Computed values

Compound; Symmetry; Case; Theory; Remark; ΔE_f [eV]
ordered Sc0.625Al0.375N; P4mm, tetragonal; neutral Al-on-Sc antisite (site 1 of 4), 32-atom cell, μ_i = μ_i(pure element); r²SCAN; -; 2.12
Mg1 Pt6 Ti1; P4/mmm, tetragonal; neutral Pt-on-Mg antisite, 32-atom cell, μ_i = μ_i(pure element); r²SCAN; -; 2.94
B2 Ir2 Sr1; Fddd, orthorhombic; neutral vacancy on the B sublattice, 30-atom cell, μ_i = μ_i(pure element); PET-OMat-S (machine-learned potential); -; 2.03
C2 Hf1 Ta1 V1; R3m, rhombohedral; neutral Ta-on-Hf antisite, 35-atom cell, μ_i = μ_i(pure element); DFT-LDA; doubtful: it includes the strain energy of another functional's geometry; 0.15
ordered NbAs0.25P0.75; Pc, monoclinic; neutral vacancy on the As sublattice, 32-atom cell, μ_i = μ_i(pure element); WC; doubtful: it includes the strain energy of another functional's geometry; 3.90
ordered In0.25Al0.75As0.75Sb0.25; C2, monoclinic; neutral As-on-Al antisite (next to 2 As and 2 Sb), 48-atom cell, μ_i = μ_i(pure element); HSE; doubtful: it includes the strain energy of another functional's geometry; 2.24
In2GaAs2Sb; Pmm2; neutral As vacancy (site 3 of 4), 24-atom cell, from the pure elements; mBEEF; doubtful: it includes the strain energy of another functional's geometry; 2.62
Ba3 Hf2 O9 Sc1; P-3m1, trigonal; neutral N in an interstitial position, 30-atom cell, μ_i = μ_i(pure element); MACE-MPA-0 (machine-learned potential); -; 1.98
Au1 Cu2; P6_3/mmc, hexagonal; neutral C in an interstitial position, Cu-rich environment, 36 atoms per supercell; GGA-PBEsol; -; 3.20
Ag1 F6 Sn1 Tl1; P312, trigonal; neutral Li in an interstitial position, 27-atom cell, μ_i = μ_i(pure element); AM05; doubtful: it includes the strain energy of another functional's geometry; -1.80
Sc4MoAl3; I4/mmm; neutral Sc-on-Al antisite (8-fold site), 32-atom cell, from the pure elements; GGA-PBEsol; -; 1.66
HfTiC2; P4/nmm; neutral Hf vacancy, 32-atom cell, from the pure elements; PET-MAD-S 1.6 (machine-learned potential); -; 9.14
Hf2IrAl3; R-3m; neutral Ir vacancy, 24-atom cell, from the pure elements; GGA-PBEsol; -; 3.48
Ba2Zn4InGe3; P-4m2; neutral N interstitial, 30-atom cell, from the pure elements; BEEF-vdW; doubtful: it includes the strain energy of another functional's geometry; 1.19
Ti1 W6; R-3m, rhombohedral; neutral vacancy on the Ti sublattice, Ti-rich environment, 28 atoms per supercell; r²SCAN; -; 4.55
TaTi2Sn2Se10; P3m1; neutral Ti vacancy (site 1 of 2), 45-atom cell, from the pure elements; MACE-MPA-0 (machine-learned potential); doubtful: it includes the strain energy of another functional's geometry; 4.28
Br1 Fe1 O1; P2/c, monoclinic; neutral vacancy on the Br sublattice, 24-atom cell, μ_i = μ_i(pure element); optB88-vdW; doubtful: it includes the strain energy of another functional's geometry; 2.36
Ti2NbCN2; I4mm; neutral N vacancy (next to 4 Nb and 2 Ti), 54-atom cell, from the pure elements; MACE-MPA-0 (machine-learned potential); -; 2.10
Ga1 In6 Se3 Te4; Cm, monoclinic; neutral vacancy on the In sublattice (site 3 of 6), 42-atom cell, μ_i = μ_i(pure element); SevenNet-0 (machine-learned potential); -; 0.33
C3 Hf1 Ta2 V1; R3m, rhombohedral; neutral vacancy on the C sublattice (next to 6 Ta), 28-atom cell, μ_i = μ_i(pure element); HSE; doubtful: it includes the strain energy of another functional's geometry; 0.31
MgZn4S3Te2; Cm; neutral Cu interstitial, 30-atom cell, from the pure elements; PET-OMat-S (machine-learned potential); -; 1.16
ScHf2B6; P-31m; neutral Sc-on-Hf antisite, 27-atom cell, from the pure elements; PET-OMat-S (machine-learned potential); -; 0.51
F6 Ga1 Nb1; R-3, rhombohedral; neutral vacancy on the F sublattice, 32-atom cell, μ_i = μ_i(pure element); GGA-PBEsol; -; 4.50
cubic CsCdCl3; Pm-3m, cubic; neutral H in an interstitial position, 35-atom cell, μ_i = μ_i(pure element); r2SCAN+rVV10; -; 2.14
Al2 In1 N2 P1; Cm, monoclinic; neutral native P interstitial, 36-atom cell, μ_i = μ_i(pure element); PET-OMat-S (machine-learned potential); -; 2.99
beta-UCdO4; -; neutral vacancy on the U sublattice, 24-atom cell, μ_i = μ_i(pure element); MACE-MPA-0 (machine-learned potential); -; 20.10
B2 ScPd; -; neutral vacancy on the Pd sublattice, Sc-rich environment, 32 atoms per supercell; HSE; doubtful: it includes the strain energy of another functional's geometry; 0.29
Ga3 Pt4 Sn1 Sr2; P-4m2, tetragonal; neutral vacancy on the Pt sublattice (site 1 of 3), 30-atom cell, μ_i = μ_i(pure element); HSE; doubtful: it includes the strain energy of another functional's geometry; 1.36
Y7CoI12; R-3; neutral Y vacancy (6-fold site), 40-atom cell, from the pure elements; GGA-PBEsol; -; 1.39
GaAlSSe2; Cc; neutral Al vacancy, 30-atom cell, from the pure elements; SevenNet-l3i5 (machine-learned potential); -; 3.92
ordered Si0.5Ge0.5; R3, rhombohedral; neutral Ge-on-Si antisite (next to 2 Ge and 2 Si), Ge-rich environment, 32 atoms per supercell; GAM; doubtful: it includes the strain energy of another functional's geometry; 0.59
AgSn2GeAs4; I-42m; neutral Ag vacancy, 32-atom cell, from the pure elements; r²SCAN; -; -0.19